DFT results

At the r2SCAN+rVV10 level, a neutral Sn vacancy in a sheet of PtZrSn₂S₄Se₄ (36-atom supercell, referenced to the pure elements) (remark: doubtful: it includes the strain energy of another functional's geometry) shows an energy of formation of 3.76 eV.
At the MACE-MPA-0 (machine-learned potential) level, a neutral Cs self-interstitial in NiCoCs₂Cl₆ (P3̄m1) (30-atom supercell, referenced to the pure elements) shows an energy of formation of -0.21 eV.
At the DFT-LDA level, a neutral Al self-interstitial in dhcp Al (48-atom supercell, referenced to the pure elements) (remark: doubtful: it includes the strain energy of another functional's geometry) shows an energy of formation of 2.44 eV.
At the AM05 level, a neutral Ge vacancy in ordered Sn₀.₁₂₅Ge₀.₁₂₅Si₀.₇₅ (R3m) (32-atom supercell, referenced to the pure elements) (remark: doubtful: it includes the strain energy of another functional's geometry) shows an energy of formation of 2.44 eV.
At the PET-OMat-S (machine-learned potential) level, neutral Fe on the Ge site in briartite (FeCu₂GeS₄) (32-atom supercell, referenced to the pure elements) (remark: not the ground state) shows an energy of formation of 0.40 eV.
According to GGA-PBEsol, a neutral Se vacancy (site 1 of 6) in a sheet of Bi₃SbSe₆ (20-atom supercell, referenced to the pure elements) has an energy of formation of 1.45 eV.
At the GGA-PBEsol level, a neutral Al vacancy (next to 2 As and 2 P) in Al₃GaP₃As (Cm) (-1% biaxial epitaxial strain on (001) (ordered-phase indexing), 32-atom simulation cell, elemental phases as reference) shows an energy of formation of 4.16 eV.
According to GGA-PBE, a neutral In vacancy in InBPAs (P3m1) (36-atom cell, from the pure elements) (remark: doubtful: it includes the strain energy of another functional's geometry) has an energy of formation of -0.30 eV.
According to SevenNet-l3i5+D3(BJ) (machine-learned potential), a neutral P vacancy in zinc-blende AlP (F-43m) (54-atom cell, P-rich) has an energy of formation of 4.05 eV.
At the GGA-PBE level, a neutral Cu vacancy in 3R-CuLaO₂ (32-atom supercell, referenced to the pure elements) shows an energy of formation of 1.44 eV.
At the r2SCAN+D3(BJ) level, a neutral S vacancy (site 6 of 8) in Mo₂WNbS₈ (P1) (24-atom supercell, referenced to the pure elements) shows an energy of formation of 3.15 eV.
At the r2SCAN+D3(BJ)-ATM level, neutral W on the Mo site (site 1 of 2) in ordered W₀.₂₅Mo₀.₇₅Se₂ (P6̄m2) (48-atom supercell, referenced to the pure elements) shows an energy of formation of 0.39 eV.
At the r²SCAN level, a neutral Sn vacancy in SnS₂ (I4̄2d) (30-atom host supercell, Sn-rich regime) shows an energy of formation of 2.67 eV.
According to DFT-LDA, a neutral O vacancy (next to 2 W) in WO3 (P4/nmm) (32-atom cell, O-rich) (remark: doubtful: it includes the strain energy of another functional's geometry) has an energy of formation of 4.09 eV.
According to r²SCAN, a neutral Ta self-interstitial in TaZr₂C (P6₃/mmc) (32-atom supercell, referenced to the pure elements) has an energy of formation of 1.72 eV.
According to PET-OMat-S (machine-learned potential), a neutral Hf vacancy in ordered Hf₀.₅Zr₀.₅C (R3̄m) (28-atom supercell, referenced to the pure elements) has an energy of formation of 9.03 eV.
At the GGA-PBEsol level, a neutral Ti vacancy in cubic Laves phase Co₂Ti (24-atom host supercell, Co-rich regime) shows an energy of formation of 2.08 eV.
At the r²SCAN level, a neutral Ni vacancy in Co3NiFe4 (Im-3m) (32-atom cell, from the pure elements) (remark: doubtful: it includes the strain energy of another functional's geometry) shows an energy of formation of 1.23 eV.
At the r²SCAN level, neutral C on the N site in TaHfCN (R3m) (28-atom supercell, referenced to the pure elements) shows an energy of formation of 1.12 eV.
According to GGA-PBEsol, a neutral Se vacancy (next to 3 Ti) in PtTiSe₄ (P3̄m1) (24-atom supercell, referenced to the pure elements) (remark: doubtful: it includes the strain energy of another functional's geometry) has an energy of formation of 2.69 eV.
According to GGA-PBEsol, a neutral P self-interstitial in ordered AlP₀.₅As₀.₅ (R3m) (-1% biaxial strain in the (0001) plane (cubic {111}), 28-atom supercell, referenced to the pure elements) has an energy of formation of 2.96 eV.
At the PET-OMat-S+D3(BJ) (machine-learned potential) level, a neutral S vacancy (next to 4 Zn) in Zn₂MgS₃ (R3m) (24-atom supercell, referenced to the pure elements) shows an energy of formation of 3.91 eV.
At the GGA-PBE level, neutral Te on the Cd site in a sheet of CdPbTe₂ (36-atom supercell, referenced to the pure elements) shows an energy of formation of 1.28 eV.
At the r2SCAN+SOC level, a neutral Na vacancy in Th₃Na (Pm3̄m) (32-atom host supercell, Na-rich regime) (remark: doubtful: it includes the strain energy of another functional's geometry) shows an energy of formation of 0.92 eV.
According to GGA-PBEsol, neutral Ga on the In site in ordered In₀.₅Ga₀.₅Se (P4/mmm) (32-atom supercell, referenced to the pure elements) has an energy of formation of 0.09 eV.
At the r²SCAN level, a neutral In vacancy in L12 InAg₃ (32-atom host supercell, Ag-rich regime) (remark: doubtful) shows an energy of formation of 0.60 eV.
According to GGA-PBEsol, a neutral Ge vacancy (site 2 of 3) in ordered Si₀.₁₂₅Ge₀.₈₇₅ (R3m) (biaxially strained by +1.6% in the (111) plane, supercell of 32 atoms, silicon-rich) has an energy of formation of 2.96 eV.
According to PET-OMAD-S (machine-learned potential), a neutral S interstitial in Pb3Sn2S5 (C2/m) (30-atom cell, from the pure elements) (remark: doubtful) has an energy of formation of 1.27 eV.
At the PET-OMAD-S (machine-learned potential) level, a neutral Ge-on-Sn antisite in SnSi3C2Ge2 (P3m1) (32-atom cell, from the pure elements) shows an energy of formation of -0.20 eV.
At the GGA-PBE level, a neutral Sr vacancy in Pd₂SrAs₂ (I4/mmm) (25-atom supercell, referenced to the pure elements) (remark: doubtful: the cell's symmetry or starting geometry may have kept it from a lower structure) shows an energy of formation of 3.38 eV.
At the GGA-PBEsol level, neutral Ge on the Si site (site 1 of 2) in GeSi₂N₄ (P2₁/m) (28-atom supercell, referenced to the pure elements) (remark: doubtful: it includes the strain energy of another functional's geometry) shows an energy of formation of 2.46 eV.
At the revPBE level, a neutral O vacancy (site 6 of 6) in ordered Mg₀.₅Zn₀.₅O (P3m1) (36-atom supercell, referenced to the pure elements) (remark: doubtful: it includes the strain energy of another functional's geometry) shows an energy of formation of 3.58 eV.